Calculations on the (001) facet of BaSnBi₂ in Cmcm, No. 63 (9.0 Å slab) with MACE-MPA-0 (machine-learned potential) yield a γ_surf of 0.26 J/m2.

With r²SCAN+D4, we obtain for the (112̄0) facet of RbZnP in P6₃/mmc, No. 194 (8.1 Å slab) a γ_surf of 0.52 J/m2.